Calculated properties

formula & space group & case & theory & remark & result \\
\hline
polar orthorhombic (Pca21) HfO2 with Ga on 12.5% of the cation sites and Ta on 12.5% of the cation sites & - & stress-free, one quasi-random Hf24Ga4Ta4O64 cell, lowest unconstrained path found for polarization reversal in 32 formula units & r2SCAN+rVV10 & the saddle is unconfirmed & volume per cation site at the transition state 32.98 Å³; calculated band gap (at the transition state) 4.3 eV \\
formation of the Br⁺ fragment ion from gaseous RuCl3Br⁺ by neutral loss of RuCl3 & - & - & ωB97M-V//ωB97X-D3(BJ) & not checked against measurements & dissociation energy at 0 K 3.88 eV \\
gaseous VO(OH)2 & - & name: dihydroxooxovanadium & CCSD(T)//ωB97X-D3(BJ) & not checked against measurements; spin-contaminated & VEA 0.73 eV \\
HCl on beta-Si$_{3}$N$_{4}$ (0001) having 6.0 OH/nm² plus 6.0 NH/nm² & - & coverage 0.67 per nm², intact & r2SCAN+rVV10 & the surface is metastable, as it has a lower form & shortest Cl-H···O hydrogen bond length, from adsorbate H to acceptor O 1.68 Å; maximum change in Cl–H bond length upon adsorption 0.048 Å \\
amorphous In-Ga oxide (In:Ga = 3:1) & - & O atom (neighbours In at 2.01 Å (which has 4 O), In at 2.08 Å (6 O), In at 2.11 Å (5 O)), defect-free, quenched sample 2, 1 eV broadening, energy scale calibrated to ZnO's measured peak & r2SCAN with half a core hole & not checked against measurements; a learned potential made the glass & σ$_{peak}$ (O K-edge absorption, 1st of 3 peaks) 1.11 Mb; O K-edge XANES peak height (absolute cross section, 2nd of 3 peaks) 0.57 Mb; O K-edge XANES peak cross-section (peak 3 of 3) 0.51 Mb \\
reaction Rh(C2H4)(Cp)* → Rh(C2H4)* + (Cp)* on Rh(211) & - & - & rev-vdW-DF2 & this method missed its lab check; no saddle, as the path falls straight to the products & ΔE$_{max}$ of the proposed path vs. adsorbed reactant 0.03 eV \\
B2 ruthenium monoaluminide & - & (001) top surface, current along [100], single crystal with fully diffuse surfaces & r2SCAN + a Boltzmann size-effect model & not checked against measurements; its bulk resistivity comes from a calculation that missed its lab check & ρ$_{film}$ (5 nm, 295 K) 10.3 μΩ·cm; ρ$_{film}$ (10 nm, 295 K) 8.54 μΩ·cm; ρ$_{film}$ (20 nm, 295 K) 7.58 μΩ·cm \\
amorphous HfO$_{2}$ with 6.7×10¹⁴ OH/cm² & - & reaction C3H9OSi* + H2O → C3H10OSi + OH* at a full inhibitor layer of chlorotrimethylsilane (bound by SiMe3Cl + H* → SiC3H9* + HCl; 2.5 per nm²), 1.19 nm² cell & HSE06-D3(BJ)//r2SCAN+rVV10 & r2SCAN+rVV10 missed its lab check on layers' densities and losses; one patch of a glass that a learned potential made & transition-state energy relative to the adsorbed state 1.09 eV; E$_{TS}$ − E(separated reactants) 0.20 eV; reaction energy from the separated reactants to the adsorbed products -0.12 eV; reaction energy including product desorption, relative to the separated reactants 0.62 eV; energy cost of desorbing the volatile by-product 0.74 eV \\
Re$_{2}$Al & I4/mmm, no. 139 & Al$_{i}$ defect, Al-Re dumbbell on Re's site, lowest such form found & RPBE + dilute-defect thermodynamics & not checked against measurements & apparent defect formation energy at 300 °C, stoichiometric composition 7.25 eV; effective formation energy at 300 °C with 0.2 at.% excess Al 6.37 eV; effective formation energy at 300 °C with 0.2 at.% excess Re 8.13 eV \\
native oxide of tungsten, modeled as amorphous WO$_{3}$ with 4.1 OH per nm² & - & reaction [C2H3O2]* + Ru(tmm)(CO)3 → [C2H3O2]Ru(tmm)(CO)2* + CO (Ru(tmm)(CO)3 = tricarbonyl(trimethylenemethane)ruthenium) at a full inhibitor layer of acetic acid (bound by AcOH + OH* → C2H3O2* + H2O; 3.4 per nm²), less one molecule per cell,, 1.46 nm² cell & HSE06-D3(BJ)//r2SCAN+rVV10 & not checked against measurements; an unconfirmed saddle; one patch of a glass that a learned potential made & E$_{TS}$ − E(separated reactants) 1.29 eV; transition-state energy relative to the adsorbed state 2.19 eV \\
intermediate in the aqueous oxidation of the Si-Ge bond of SiH2(OH)-Ge(SiH3)3 (a cluster model of SiGe) by HO2⁻ & - & 3 further explicit waters, etchant at 1 mol/L, multistep oxidation; at this point: adduct & ωB97M-V/SMD//B3LYP-D4 & - & Wiberg index of the scissile Si–Ge bond to the leaving group 0.56; charge of the central Si in Knizia's intrinsic atomic orbital scheme 1.15 e; leaving-germanium IAO charge -0.45 e \\
elemental ruthenium (Ru) & P6$_{3}$/mmc, no. 194 & randomly distributed H interstitials, 3.1 per 100 lattice sites, atoms at rest, averaged over directions & r2SCAN + Kubo-Greenwood on PBEsol geometries & not checked against measurements; may be somewhat high, as the method gives the perfect crystal a resistivity too & electrical resistivity in the T → 0 limit 1.2 μΩ·cm; ρ$_{res}$/c (c = defect concentration) 0.38 μΩ cm per % of sites \\